## HgP4 (mercury phosphide) in P21/c, No. 14, (010) surface plane, 10.4 Å slab
r2SCAN meta-GGA results
mean distance to the nearest neighbour: 2.260 Å
distance between the film's outermost nuclei: 9.536 Å
shortest distance between two atoms: 2.138 Å

## NiCuSi (nickel copper silicide) in F-43m, No. 216, (110) surface plane, 7.6 Å slab
DFT (PBEsol) results
mean distance to the nearest neighbour: 2.294 Å
distance between the film's outermost nuclei: 6.495 Å
shortest distance between two atoms: 2.252 Å

## Fe3Al2Si3 (iron aluminum silicide) in P-1, No. 2, (010) surface plane, 11.8 Å slab
DFT (PBEsol) results
mean distance to the nearest neighbour: 2.278 Å
distance between the film's outermost nuclei: 10.51 Å
shortest distance between two atoms: 2.200 Å

## dicopper antimonide (Cu2Sb) in P4/nmm, No. 129, (001) surface plane, 18.5 Å slab
DFT (PBE) results
mean distance to the nearest neighbour: 2.614 Å
distance between the film's outermost nuclei: 16.18 Å
shortest distance between two atoms: 2.538 Å

## C49-titanium disilicide, (001) surface plane, 7.2 Å slab
DFT (PBE) results
mean distance to the nearest neighbour: 2.466 Å
distance between the film's outermost nuclei: 5.575 Å
shortest distance between two atoms: 2.375 Å

## barium disulfide (BaS2) in Cmcm, No. 63, (001) surface plane, 6.0 Å slab
DFT (PBEsol) results
mean distance to the nearest neighbour: 2.431 Å
distance between the film's outermost nuclei: 3.060 Å
shortest distance between two atoms: 2.125 Å

## niobium diarsenide (NbAs2) in C2/m, No. 12, (100) surface plane, 4.1 Å slab
DFT (PBE) results
mean distance to the nearest neighbour: 2.566 Å
distance between the film's outermost nuclei: 3.314 Å
shortest distance between two atoms: 2.536 Å

## cesium hexafluoroarsenate (CsAsF6) in R-3, No. 148, (11-20) surface plane, 11.1 Å slab
r2SCAN meta-GGA results
mean distance to the nearest neighbour: 1.914 Å
distance between the film's outermost nuclei: 10.46 Å
shortest distance between two atoms: 1.736 Å

## Ni2HgSi (nickel mercury silicide), (110) film, film thickness ~8 Å, plane indexed on the ordered lattice, Mg replacing the outermost Hg atoms
DFT (PBE) results
mean distance to the nearest neighbour: 2.415 Å
height between the outermost atoms: 6.285 Å
distance from a replaced site to the nearest atom of the rest of the film: 2.851 Å

## FeB-type titanium monosilicide, (100) surface plane, 6.5 Å slab
DFT (PBEsol) results
mean distance to the nearest neighbour: 2.427 Å
distance between the film's outermost nuclei: 4.801 Å
shortest distance between two atoms: 2.363 Å

## Al2NP in P3m1, No. 156, (11-20) surface plane, 15.7 Å slab
DFT (PBE) results
mean distance to the nearest neighbour: 2.003 Å
distance between the film's outermost nuclei: 15.09 Å
shortest distance between two atoms: 1.819 Å

## delafossite PdCoO2, (11-20) surface plane, 5.6 Å slab
DFT-LDA results
mean distance to the nearest neighbour: 1.853 Å
distance between the film's outermost nuclei: 4.123 Å
shortest distance between two atoms: 1.805 Å

## Ta2VC3 (tantalum vanadium carbide) in P-3m1, No. 164, (10-10) surface plane, 10.8 Å slab
DFT (PBE) results
mean distance to the nearest neighbour: 2.071 Å
distance between the film's outermost nuclei: 9.520 Å
shortest distance between two atoms: 1.940 Å

## orthorhombic ZnGeN2 in Pna21, (100) surface, 11.0 Å film
DFT (PBE) results
mean distance to the nearest neighbour: 1.868 Å
distance between the film's outermost nuclei: 9.454 Å
shortest distance between two atoms: 1.767 Å

## KLuS2 in R-3m, (11-20) surface, 4.0 Å film
r2SCAN meta-GGA results
mean distance to the nearest neighbour: 2.707 Å
distance between the film's outermost nuclei: 2.410 Å
shortest distance between two atoms: 2.536 Å

## Fe2PtPd intermetallic in Pmmm, No. 47, (110) surface plane, 4.3 Å slab
DFT (PBEsol) results
mean distance to the nearest neighbour: 2.505 Å
distance between the film's outermost nuclei: 2.284 Å
shortest distance between two atoms: 2.459 Å